Computed values

With PBEsol, we obtain for the neutral Alᵢ defect in TiAgAl₃ (R3m) (simulation box of 35 atoms) a near-Fermi-level density of states (DOS, window half-width ≈ 0.4 eV) of 0.474 states/eV per atom.

With PBEsol, we obtain for the Cd_In defect in InVSe₂ (P-6m2) (1-in-9 replacement) a near-Fermi-level density of states (DOS, window half-width ≈ 0.4 eV) of 0.522 states/eV per atom.

Calculations on the neutral V_Hf defect in Hf₃RhCo₂Al₃ (P31m) (simulation box of 27 atoms) with HSE06 yield a near-Fermi-level density of states (DOS, window half-width ≈ 0.4 eV) of 0.491 states/eV per atom.

With r²SCAN, we obtain for the neutral V_Pd defect in Ba₂YPdO₆ (Fm-3m) (simulation box of 40 atoms) a near-Fermi-level density of states (DOS, window half-width ≈ 0.4 eV) of 0.926 states/eV per atom.

Calculations on the neutral V_Pd defect (site 1 of 4) in Pd₉CuIn₂ (P4/mmm) (simulation box of 24 atoms) with HISS yield a near-Fermi-level density of states (DOS, window half-width ≈ 0.4 eV) of 0.429 states/eV per atom.

With r2SCAN+D3(BJ), we obtain for Y₄Pd₃Cu (Pmm2) a near-Fermi-level density of states (DOS, window half-width ≈ 0.4 eV) of 0.636 states/eV per atom.

With optB88-vdW, we obtain for the neutral In_Pd defect in Sc₄RhPd₂In (R-3m) (simulation box of 32 atoms) a near-Fermi-level density of states (DOS, window half-width ≈ 0.4 eV) of 0.692 states/eV per atom.

With r²SCAN, we obtain for a neutral Sr vacancy in SrTiPt2Al (I-4m2) (25-atom cell) a near-Fermi-level density of states (DOS, window half-width ≈ 0.4 eV) of 0.866 states/eV per atom.

Calculations on Ta₂Ni₄AlGe₅ (I4/mmm) with LDA yield a near-Fermi-level density of states (DOS, window half-width ≈ 0.4 eV) of 0.476 states/eV per atom.

With HSE06, we obtain for MgIn2Ga9 (P4/mmm) a near-Fermi-level density of states (DOS, window half-width ≈ 0.4 eV) of 0.362 states/eV per atom.

With r²SCAN, we obtain for Ti₄CN₃ (P2/c) a near-Fermi-level density of states (DOS, window half-width ≈ 0.4 eV) of 0.340 states/eV per atom.

Calculations on the As_Si defect (site 3 of 5) in ordered W₀.₆Mo₀.₄Si₂ (I4/mmm) (10% As substitution) with optB88-vdW yield a near-Fermi-level density of states (DOS, window half-width ≈ 0.4 eV) of 0.202 states/eV per atom.